DFT results

W3NbS4Te4 (Pm) by r2SCAN+D3(BJ) -> formation energy per atom -0.50 eV per atom
SrZrO$_{3}$ (Imma, No. 74) by DFT-PBEsol -> lattice parameter along the a axis 5.801 Å, unit-cell edge length b 8.145 Å, lattice constant c 5.821 Å, calculated density 5.477 g/cm³, average nearest-neighbour interatomic distance 2.170 Å, minimum nearest-neighbour distance for Zr 2.089 Å; vs experiment: SrZrO3 (Pnma): density = 5.45 g/cm³
ZrNbN$_{2}$ (Imma, No. 74), +1% axial strain in the [100] direction by PET-OMat-S (machine-learned potential) -> strain energy per atom 0.776 meV per atom, uniaxial stress σ (positive in tension) 2.193 GPa
BaSrNI (R3m, No. 160) by DFT-PBEsol -> formation energy per atom -1.21 eV per atom